Computed values

C₆H₃N₅O₆ in Pca2₁ by r2SCAN+rVV10 => calculated smallest valence-to-conduction band separation at the same k-point 1.98 eV
Pd1 Pt3 Sb2 in C2/m, Mössbauer hyperfine parameters of 121Sb by r2SCAN => mean isomer shift δ with respect to InSb 0.94 mm/s
As1 Cl6 K1 Sr1 in P312 by r2SCAN+rVV10 => formation energy -1.81 eV/atom
Cu9 Dy2 Mn3 P7 in P6̄ by r2SCAN (remark: 4f levels left out) => calculated band gap 0.00 eV
In5 Zn1 in P6̄m2 by r2SCAN => unscreened plasma frequency 8.96 eV, Fermi-surface rms average of v_F 13.3 ×10⁵ m/s, figure of merit ρ_0λ 8.53 ×10⁻¹⁶ Ω m², min. plasma freq. 8.49 eV, max. plasma freq. 9.19 eV, resistivity × MFP along the best axis 8.21 ×10⁻¹⁶ Ω m²
Li1 Mg2 Sc1 Se4 in P2/m by HSE06 => calculated smallest valence-to-conduction band separation at the same k-point 1.95 eV, calculated band gap in the presence of spin-orbit coupling 1.80 eV, calculated spin-orbit-corrected direct band-gap energy 1.80 eV
Ag2 Au4 Ga1 in C2/m by r2SCAN => atomic volume 17.9 Å^3/atom
F8 Ir1 Na2 Pd1 in P1̄ by HSE06 => calculated smallest valence-to-conduction band separation at the same k-point 2.27 eV
Al1 Sr1 in P6₃/mmc by r2SCAN+rVV10 => reflectivity (450 nm) 46 %, reflectivity (550 nm) 52 %, reflectivity (633 nm) 58 %, reflectivity (650 nm) 58 %
As2 Mg1 Pd5 Y1 in P4/mmm by r2SCAN => ε_2 at 3 eV excluding the intraband (Drude) term 10, ε_2 at 5 eV excluding the intraband (Drude) term 5.8
NH₄CH₂NS₂ in Cc by HSE06 => calculated smallest valence-to-conduction band separation at the same k-point 3.91 eV, calculated band gap in the presence of spin-orbit coupling 3.73 eV
Hf1 Na3 Se8 Y3 in R3̄m by r2SCAN+rVV10 => V_zz(Hf) -0.61 ×10²¹ V/m², Hf-site field-gradient asymmetry parameter 0.00, magnitude of the Hf quadrupole coupling constant 49.7 MHz, max. NQR freq. (Hf) 10.7 MHz
Au2 Ca5 Ge1 in I4/mcm by r2SCAN => atomic volume 27.8 Å^3/atom
Nb1 Ti1 W1 Zn1 in P4mm by r2SCAN => average Bader volume of Ti 10.7 Å³, average Bader volume of Nb 15.6 Å³, average Bader volume of W 21.0 Å³, average Bader volume of Zn 17.2 Å³
Mg3 Pt2 Rh1 Y3 in P6̄2m by r2SCAN => electron occupation of the 4d subshell per yttrium atom 2.1, E_F-referenced center of mass of the occupied Y 4d partial DOS -2.50 eV, electron occupation of the 4d subshell per rhodium atom 8.8, E_F-referenced center of mass of the occupied Rh 4d partial DOS -2.34 eV, electron occupation of the 5d subshell per platinum atom 9.1, E_F-referenced center of mass of the occupied Pt 5d partial DOS -3.60 eV
Ir2 La3 Y2 in C2/m by r2SCAN => distance between the nearest yttrium and iridium atoms 2.81 angstrom, distance between the nearest lanthanum and iridium atoms 2.94 angstrom
Ba2 Nb1 O6 Ru1 in Fm3̄m by r2SCAN => max. NQR freq. (O) 1.05 MHz
Cl7 Ga2 O1 Sb1 in P2₁/m, Mössbauer hyperfine parameters of 121Sb by r2SCAN+rVV10 => δ_IS (Sb, rel. to InSb) -6.59 mm/s, eQV_zz(Sb) 14.10 mm/s, V_zz(Sb) -32.2 ×10²¹ V/m², Sb-site field-gradient asymmetry parameter 0.65
MgAu4Zn2Sn in R-3m by r2SCAN => bulk modulus 81 GPa
CsN3O4 in Pca21 by r2SCAN => average Bader volume of Cs 36.2 Å³, average Bader volume of N 8.8 Å³, average Bader volume of O 16.5 Å³
Ni1 Pd1 Rh1 Ti1 in Pmmm by r2SCAN => average Bader volume of Ti 9.1 Å³, average Bader volume of Ni 12.0 Å³, average Bader volume of Rh 16.5 Å³, average Bader volume of Pd 16.1 Å³
Ag1 Cu2 P1 S4 in I4̄2m by r2SCAN => shear elastic modulus 25.6 GPa, tensile modulus 69.2 GPa, transverse contraction ratio 0.35, mass per unit volume 4.44 g/cm3, bulk modulus B 78.1 GPa, universal elastic anisotropy index 0.69
Co3 Mn1 Sc1 Zr1 in R3m by r2SCAN => average Bader volume of Sc 10.7 Å³, average Bader volume of Zr 14.6 Å³, average Bader volume of Mn 14.1 Å³, average Bader volume of Co 15.4 Å³
Au1 Cd1 Cs1 Te2 in Cmme by r2SCAN+rVV10 => formation energy -0.69 eV/atom